* Ru adatom on Mg(0001): r²SCAN+rVV10 (remark: this method missed its lab check on barriers; the adatom is metastable, as it's lower once it enters or rearranges the surface; a lower route may have been missed; functionals disagree on its spin) activation barrier for atomic exchange between the adatom and the surface layer 0.172 eV
* a single Ru adatom on one layer of pseudomorphic Ni on Ru(0001): r²SCAN+rVV10 (remark: not checked against measurements; the adatom is metastable, as it's lower once it enters or rearranges the surface; it may sink or react before it hops; it's partly embedded in the top layer; the program warned about an electronic state; the added element's arrangement is assumed) activation barrier for atomic exchange between the adatom and the surface layer 0.249 eV
* one Cu atom adsorbed on Mo(110) containing 25 at.% Cu in the topmost layer: r²SCAN+rVV10 (remark: not checked against measurements; a lower route may have been missed; the added element's arrangement is assumed) activation barrier for atomic exchange between the adatom and the surface layer 1.027 eV
* single rhodium adatom on rhodium (111) with silicon on a quarter of the top-layer lattice sites: r²SCAN+rVV10 (remark: not checked against measurements; the program warned about an electronic state; the slab's magnetism may be an artefact; the added element's arrangement is assumed) activation barrier for atomic exchange between the adatom and the surface layer 0.900 eV
* single iridium adatom on iridium (111) with lead on a quarter of the top-layer lattice sites: PBEsol (remark: not checked against measurements; the adatom is metastable, as it's lower once it enters or rearranges the surface; it may sink or react before it hops; the added element's arrangement is assumed) activation barrier for atomic exchange between the adatom and the surface layer 0.686 eV
* Fe adatom on Fe(100): r²SCAN+rVV10 (remark: this method missed its lab check on barriers) activation barrier for atomic exchange between the adatom and the surface layer 1.439 eV